DFT results

A neutral C interstitial in Mg2YSnN in P4/mmm (30-atom cell, from the pure elements) was studied in r²SCAN, where its defect formation energy equals 2.5 eV.

Within HISS, a neutral gold-on-indium antisite defect (Au_{In}) (site 4 of 4) in Au₇AgIn₆Sn₂ in Pmm2 (supercell size: 32 atoms) is found to have a density of states within about 0.4 eV of the Fermi level of 0.283 states/eV per atom.

Within HSE06, Be₄ZnCd₃S₂Te₆ in Fmm2 is found to have a density of 5.223 g/cm³, a mean distance to the nearest neighbour of 2.477 Å, a lattice constant a of 8.167 Å, a lattice constant b of 8.251 Å, a lattice constant c of 23.94 Å and a mean distance from Cd to its 4 nearest neighbours of 2.744 Å.

Within PET-OMat-S (machine-learned potential), the (001) surface of CaIr4Si2 in P42/mnm (9.6 Å film) is found to have a surface energy of 1.9 J/m2.